monoclinic Pt3S2Se4 (#12), (010) facet, 16.7 Å film
functional: DFT (PBEsol)
surface energy per unit area: 1.22 J m-2

Ge3C (R3m), (11-20) surface, 5.4 Å film
functional: DFT (PBEsol)
surface energy per unit area: 0.80 J m-2

Mo3InSe3 (P63/m), (0001) surface, 11.2 Å film
functional: DFT (PBE)
remark: doubtful: it includes the strain energy of another functional's geometry
surface energy per unit area: 0.85 J m-2

rhombohedral KO3Br (#160), (11-20) facet, 12.1 Å film
functional: SCAN
remark: doubtful: it includes the strain energy of another functional's geometry
surface energy per unit area: 0.21 J m-2

B2 TiZn (Pm-3m), (110) surface, 10.9 Å film
functional: DFT (PBE)
remark: doubtful: it includes the strain energy of another functional's geometry
surface energy per unit area: 1.86 J m-2

wurtzite GaAs (P63mc), (10-10) surface, 10.4 Å film
functional: DFT (PBE)
remark: doubtful: it includes the strain energy of another functional's geometry
surface energy per unit area: 0.49 J m-2
observed: GaAs (zinc-blende, F-43m): surface energy 0.86 J/m² ((110) face)

monoclinic TiGe2O6 (#5), (001) facet, 17.6 Å film
functional: DFT (PBE)
surface energy per unit area: 0.43 J m-2

monoclinic In2Ga2PAs3 (#8), (010) facet, 8.2 Å film
functional: PW91
remark: doubtful: it includes the strain energy of another functional's geometry
surface energy per unit area: 0.46 J m-2